Computed values

Compound & System & Functional & Remark & Result \\
\hline
N_O in a-InGaZnO$_{4}$ & O site, original bond lengths 1.83 Å (Ga), 1.93 Å (Zn), 1.96 Å (Zn) & HSE06 (relaxed in HSE06) & a learned potential made the glass; not checked against measurements, and a related check on crystals missed; one site in one model; includes a lasting rearrangement of the glass & effective U of the defect 0.78 eV \\
•Si≡Si3 defect near the SiO$_{2}$/Si(001) interface in model 3 & z = 0.9 Å into Si, with z = 0 at interface 2 & TASK & one site in one model; the same calculation in HSE06 failed its lab check & effective correlation energy U_eff at charge state 0 1.19 eV \\
nitrogen substituting for oxygen in amorphous indium zinc oxide with In:Zn = 5:1 & O site, first coordination shell in the undefected structure: 3 In at 2.04, 2.11, 2.15 Å & HISS & a learned potential made the glass; not checked against measurements, and a related check on crystals missed; a single hole may be bound too weakly; one site in one model & effective U of the defect 1.07 eV \\
N occupying the oxygen site in amorphous 3:1:2 In-Ga-Zn oxide & O site, first coordination shell in the undefected structure: 3 In at 2.08, 2.09, 2.12 Å & r²SCAN & a learned potential made the glass; not checked against measurements, and a related check on crystals missed; a single hole may be bound too weakly; one site in one model; in a larger cell the conduction band may take its electrons & effective U of the defect 0.89 eV \\
O_i in a-In-Ga-Zn-O (In:Ga:Zn = 3:1:1) & peroxide site, bond lengths at q = 0: O(1)–Ga 1.97 Å, O(1)–In 2.19 Å, O(2)–Zn 2.01 Å, O(2)–In 2.20 Å & HISS & a learned potential made the glass; not checked against measurements, and a related check on crystals missed; a single hole may be bound too weakly; one site in one model; a lower form of another sort isn't counted & effective U of the defect -1.51 eV \\
O vacancy in the near-interface region of SiO$_{2}$ on polar-face 4H-SiC & 0.9 Å into the amorphous SiO$_{2}$ from interface 1, the Si face (0001) of 4H-SiC against SiO$_{2}$, site bonded to 2 Si & TASK & one site in one model; the same calculation in HSE06 missed its lab check & effective correlation energy U_eff at charge state +1 -0.73 eV \\
N occupying the oxygen site in amorphous 4:1:1 In-Ga-Zn oxide & O site with d(O–Ga) = 1.98 Å and d(O–In) = 2.11, 2.23, 2.43 Å in the defect-free cell & r²SCAN & a learned potential made the glass; not checked against measurements, and a related check on crystals missed; a single hole may be bound too weakly; one site in one model & effective U of the defect 0.03 eV \\
O vacancy near the amorphous Al$_{2}$O$_{3}$/amorphous InGa$_{3}$Zn$_{2}$O$_{8}$ interface & interface 2, depth 6.5 Å into a-InGa$_{3}$Zn$_{2}$O$_{8}$, CN(Ga) = 1, CN(In) = 2, CN(Zn) = 1 & HSE06 & one site in one model; a nearby site is lower; a lower state of another sort isn't counted; not converged with the cell's size; a lower structure may be missing; this method missed its lab check & effective correlation energy U_eff at charge state +1 -1.43 eV \\
interstitial hydrogen near the interface between amorphous Al$_{2}$O$_{3}$ and the underlying amorphous In$_{3}$GaZn$_{2}$O$_{8}$ & d = 0.2 Å from interface 2 into a-Al$_{2}$O$_{3}$, bonding: 1 O (q = +1), 1 Ga (q = -1) & TASK & one site in one model; the H stays a proton, with its electrons on the stack's own atoms; the same calculation in HSE06 missed its lab check & effective correlation energy U_eff at charge state 0 -2.50 eV \\
interstitial H near the interfaces of the HfO$_{2}$/SiO$_{2}$/Si(110) structure & 1.7 Å into the amorphous HfO2 from interface 3, the second interface of SiO2 with HfO2, bonded to 1 O at charge +1, bonded to 2 Hf at charge -1 & HSE06 & one site in one model; this method missed its lab check & effective correlation energy U_eff at charge state 0 -4.24 eV \\
N_O in a-In$_{2}$O$_{3}$ & in place of an O atom that was bonded to four In atoms at 2.17, 2.18, 2.29 and 2.37 Å & HSE06 & a learned potential made the glass; not checked against measurements, and a related check on crystals missed; a single hole may be bound too weakly; one site in one model & effective U of the defect -0.11 eV \\
N vacancy near the interface of Si$_{3}$N$_{4}$ on the polar faces of Al$_{0.25}$Ga$_{0.75}$N & 0.8 Å into the Al$_{0.25}$Ga$_{0.75}$N from interface 2 (N-face (000$\bar{1}$) Al$_{0.25}$Ga$_{0.75}$N against Si$_{3}$N$_{4}$), site bonded to 3 Ga + 1 Si & HISS & one site in one model; the same calculation in HSE06 missed its lab check & effective correlation energy U_eff at charge state +2 -0.51 eV; effective correlation energy U_eff at charge state +1 2.43 eV; effective correlation energy U_eff at charge state 0 0.15 eV; effective correlation energy U_eff at charge state -1 1.15 eV \\